Simulation summary

[rev-vdW-DF2] SiBr4 (I-42m): calculated band gap = 3.8 eV
[DFT (r2SCAN)] Nb2Ti2CN2 (Imm2): formation energy = -1.2 eV/atom